## MnGa2O4 (I-4), neutral V_Mn, 35 atoms per supercell, pure elements as reference
HSE06 results
remark: doubtful: it includes the strain energy of another functional's geometry
defect formation energy: 5.5 eV

## Ti4WAl2C3 (R3m), neutral V_Ti (site 4 of 4), 40 atoms per supercell, pure elements as reference
TM results
remark: doubtful: it includes the strain energy of another functional's geometry
defect formation energy: 5.6 eV